Calculated properties

| compound | system | method | Mg rise (t = 37.94 fs) [Å] | Mg rise (t = 45.22 fs) [Å] | Mg rise (t = 55.34 fs) [Å] | Mg rise (t = 66.87 fs) [Å] | Mg rise (t = 77.29 fs) [Å] |
|---|---|---|---|---|---|---|---|
| fluorinated MgO(111), with 13.1 bridging F per nm² | recoil ejection of Mg from the surface, kick along the outward normal to the Mg atom, which has 3 Mg-O and 3 Mg-F bonds to the surface and lies 0.96 Å below the highest atom, 0.91 nm² cell at 0 K, one trajectory after a recoil of 16.58 eV | r2SCAN molecular dynamics | 3.58 | 4.02 | 4.55 | 5.09 | 5.53 |